* Ba2AlTaO6 (barium aluminum tantalate) [No. 123]: PET-OMat-S (machine-learned potential) bulk elastic modulus 153 GPa